DFT results

crystal, symmetry, case, theory, energy given off on taking up solid Cr [eV per Cr atom], mass that the first step takes up as Cr [%]
Zr3N4, "C2/m, No. 12", species: Cr, DFT-r2SCAN, 0.87, 5.5